First-principles data

hexagonal Cu1 Ni1 Zr1 (P-62m), under uniaxial strain of +1.5% in the [1-100] direction; DFT (PBE); N(E) within ~0.2 eV of E_F 0.734 states/eV per atom; energy relative to the unstrained structure 0.871 meV/atom; uniaxial stress (+ tensile, − compressive) 1.296 GPa
trigonal Mo1 S1 Te3 W1 (P3m1), under uniaxial strain of +2.4% in the [1-100] direction; rev-vdW-DF2 (remark: without LO-TO splitting); highest Γ-point phonon frequency 344 cm⁻¹
cubic Co1 Ga12 Lu4 (Im-3m); DFT (PBE); total magnetic moment per atom 0.00 μB/atom
hexagonal Al1 P1 (P63/mmc); rev-vdW-DF2; V/N 25.1 Å3/atom
TiHf2TaSi4 (Pmmm); RPBE (remark: doubtful: it includes the strain energy of another functional's geometry); ΔE_f -0.35 eV per atom
orthorhombic Al1 B2 Ga1 N4 (Amm2), under uniaxial strain of +2% in the [100] direction; vdW-DF-cx (remark: doubtful); conduction-band effective mass 0.67 m_e
NbReS4, sheet; HSE06@PBE; calculated min. direct gap 2.072 eV
trigonal Ge1 O8 Si2 Ti1 (P3m1), fixed SnGeSi2O8 cell; PBE0; calculated energy band gap 6.71 eV